According to EV93, α-MnMoO4-type chromium(III) vanadate has a net moment of 0.50 μB/atom.
According to evGW@r2SCAN, AsF₅H₂Te (P2₁) (remark: doubtful: the cells may differ in a second way, such as a distortion that only some of them made, so their differences needn't come from the stated change) has a calculated band gap of 7.23 eV.
According to DFT (LDA), Au₄FePdSb (P4/mmm) (remark: not the ground state) has a density of states within about 0.4 eV of the Fermi level of 0.881 states/eV per atom and a largest spin moment on one atom of 3.225 μB.
According to DFT-PBEsol, Pd₅Ti₃ (P4/mmm) (at 20 GPa) has a volume of 13.8 Å³/atom.
According to N12, Pb₃S₄Sn (C2/c) (uniaxial strain ∥ [001]: -1%) has a volume of 25.7 Å³/atom.
At the HSE06+D3 level, Al₃InS₄ (P6₃mc) ((0001) in-plane biaxial strain of +2%) shows a calculated smallest direct gap of 2.822 eV, an energy relative to the unstrained cell of 7.136 meV/atom and a mean in-plane stress, positive in tension of 2.415 GPa.
According to DFT (LDA), Na₂S₃Sb₂Se (R-3m) (remark: doubtful: it includes the strain energy of another functional's geometry) has an energy relative to the Pm order of -22.08 meV/atom.
At the DFT (LDA) level, CoCrGaRu (F-43m) shows an energy of formation of -0.12 eV/atom.
According to vdW-DF2, MgRh₂S₄ (Fd-3m) has a volume of 20.1 Å³/atom.
At the PBEsol+SOC level, L12 FeNi₃ (Pm-3m) ((111) in-plane biaxial strain of +1.5%) shows a calculated band gap of 0.00 eV.
At the DFT (LDA) level, RbHg2GaTe4 (I222) shows a mean electron mass of 0.17 m_e.
At the r2SCAN+D3(BJ)-ATM level, Pd₈Sn₃ (C2/m) (uniaxial strain ∥ [100]: +1.5%) shows a volume of 16.1 Å³/atom.
According to SOGGA, BaBiK (F-43m) has a bulk modulus of 19 GPa.
According to DFT-PBEsol, beta-molybdenum digermanide (I4/mmm) (uniaxial strain ∥ [110]: +0.8%) has a density of states within about 0.2 eV of the Fermi level of 0.228 states/eV per atom, a mean Fermi velocity of 3.967 10⁵ m/s, an energy relative to the unstrained cell of 1.016 meV/atom and a uniaxial stress, positive in tension of 2.897 GPa.
According to OFR2, Cd₃Se₂Te (P3m1) has an energy of formation of -0.59 eV/atom.
At the HSE06@PBE level, a sheet of PbSe₂Sn (remark: doubtful) shows an ionization energy of 5.91 eV.
According to rSCAN, CrMn₂Pt (Fm-3m) (remark: doubtful: the run may have ended in a false, metastable or unconverged electronic or spin state) has a density of states within about 0.2 eV of the Fermi level of 2.098 states/eV per atom, a mean Fermi velocity of 1.487 10⁵ m/s, a spin polarisation near the Fermi level of -30.82 % and a largest spin moment on one atom of 3.730 μB.
At the hybrid DFT (HSE06) level, As₂O₆Ra (P-31m) (uniaxial strain ∥ [1-100]: +2.4%) shows a mean electron mass of 0.40 m_e.
According to hybrid DFT (HSE06), Br₃CsTa (P6₃/mmc) (remark: doubtful: the k-mesh, or the interpolation on it, may be too coarse) has a density of states within about 0.2 eV of the Fermi level of 0.136 states/eV per atom.
At the DFT-PBEsol level, Al₂CeNi (Cmcm) shows a density of states within about 0.2 eV of the Fermi level of 2.127 states/eV per atom, a spin polarisation near the Fermi level of 61.10 % and a largest spin moment on one atom of 0.451 μB.
At the DFT-PBEsol level, BiCl₆Li₂Tl (R-3) (at 2 GPa) shows a hole mass (harmonic mean over directions) of 0.616 m_e.
According to rVV10, C5H5Br3GaN (P21/c) has a bulk modulus of 11 GPa.
At the DFT (LDA) level, thortveitite-type indium digermanate (C2/m) shows a mean electron mass of 0.24 m_e.
According to AM05, Ba2UCuS6 (Fm-3m) (remark: doubtful: it includes the strain energy of another functional's geometry) has an energy of formation of -1.27 eV/atom.
At the MS-PBEl level, Co₄Fe₃Ni (P-4m2) (at 12 GPa) shows a net moment of 1.91 μB/atom.
At the DFT (r2SCAN) level, FeGeMnRh (F-43m) ((111) in-plane biaxial strain of -0.8%) shows a volume of 12.5 Å³/atom.
According to rev-vdW-DF2, Ta2WTiSe8 (P-6m2) has an energy of formation of -0.79 eV/atom.
According to DFT (r2SCAN), BaIrO₄Sr (Cmcm) has a lattice constant a of 5.625 Å, a lattice constant b of 13.02 Å, a lattice constant c of 5.629 Å, a density of 7.755 g/cm³ and a mean distance to the nearest neighbour of 2.171 Å.
According to PBEsol+D3, carbon bisulfide (CS₂) (Cmce) (at 1 GPa) has a calculated smallest direct gap of 2.998 eV.
At the PET-OMat-S+D3(BJ) (machine-learned potential) level, YAgTe2 (P-3m1) shows a shear modulus (Hill average) of 20.79 GPa, a Young's modulus (Hill average) of 55.46 GPa, an elastic constant C11 of 83.08 GPa, an elastic constant C12 of 39.74 GPa, an elastic constant C13 of 42.01 GPa and an elastic constant C33 of 86.85 GPa.
According to OFR2, PtRu₇ (P4/mmm) has a volume of 13.6 Å³/atom.
According to DFT (LDA), GaN₄Sc₃ (Imm2) has a volume of 12.4 Å³/atom.